First-principles data

With r2SCAN+D3(BJ)-ATM, we obtain for the neutral gallium self-interstitial in Ga4La2PtZn3 (P-4m2, no. 115) (30-atom supercell, elemental reference states) a defect formation energy of 1.5 eV.
With r2SCAN+D3(BJ), we obtain for a neutral vanadium-on-tellurium antisite (next to 1 Ag and 2 V) in AgSrTe3V (P21/m, no. 11) (24-atom supercell, elemental reference states) (remark: doubtful: it includes the strain energy of another functional's geometry) a defect formation energy of 2.8 eV.
With LDA, we obtain for a neutral silver-on-gold antisite (next to 3 Ag, 4 Au and 5 Zn) in Ag4Au5Zn4 (P-1, no. 2) (26-atom supercell, elemental reference states) (remark: doubtful: it includes the strain energy of another functional's geometry) a defect formation energy of 0.3 eV.
Calculations on the neutral barium self-interstitial in BaO6OsPb (P312, no. 149) (27-atom supercell, elemental reference states) with PBEsol (remark: doubtful: a reported test of magnetic order or of stability may not show what is said of it) yield a defect formation energy of -3.7 eV.
With rVV10, we obtain for a neutral tellurium vacancy (site 3 of 4) in Ge3SeSn2Te4 (Cm, no. 8) (30-atom supercell, elemental reference states) a defect formation energy of 2.0 eV.
With PET-OMAD-S (machine-learned potential), we obtain for a neutral selenium vacancy (site 3 of 3) in SSe3Zn4 (Cm, no. 8) (32-atom supercell, elemental reference states) a defect formation energy of 3.4 eV.
With PBEsol, we obtain for a neutral arsenic-on-iridium antisite in As2IrLa (R-3m, no. 166) (32-atom supercell, elemental reference states) a defect formation energy of 2.6 eV.
Calculations on a neutral phosphorus-on-arsenic antisite (site 2 of 3) in As3Nb5P5Ta3 (Cm, no. 8) (32-atom supercell, elemental reference states) with SevenNet-l3i5 (machine-learned potential) yield a defect formation energy of -0.6 eV.
With rMS-RPBEl, we obtain for a neutral indium-on-scandium antisite in In5RhSc (P4/mmm, no. 123) (28-atom supercell, elemental reference states) (remark: doubtful: it includes the strain energy of another functional's geometry) a defect formation energy of 2.6 eV.
With r2SCAN+D3(BJ)-ATM, we obtain for a neutral sulfur vacancy (site 5 of 5) in S5Se3TaW3 (Pm, no. 6) (24-atom supercell, elemental reference states) (remark: doubtful: it includes the strain energy of another functional's geometry) a defect formation energy of 3.1 eV.
Calculations on a neutral boron interstitial in Al3Np (Pm-3m, no. 221) (32-atom simulation cell, Al-rich chemical potentials) with r2SCAN (remark: not the ground state; doubtful: it includes the strain energy of another functional's geometry) yield a defect formation energy of -0.1 eV.
Calculations on a neutral tin-on-hafnium antisite in HfS2SnTe2 (Imma, no. 74) (24-atom supercell, elemental reference states) with PBEsol yield a defect formation energy of 2.8 eV.